With ωB97M-V/SMD//B3LYP-D4, we obtain for the second transition state for Ga–N bond cleavage in Ga(OH)<sub>2</sub>(H<sub>2</sub>O)-NHGa(OH)<sub>2</sub>(H<sub>2</sub>O) (GaN cluster model) by H<sub>3</sub>PO<sub>4</sub> in aqueous solution (3 further explicit waters, etchant at 1 mol/L, a path on which the metal first binds the new group; at this point: Ga-N breaks and H transfer) a Ga-N Wiberg bond order (bond to the leaving group) of 0.08, an intrinsic atomic orbital charge on the central Ga of 1.36 e and an intrinsic atomic orbital charge on the leaving N of -0.99 e.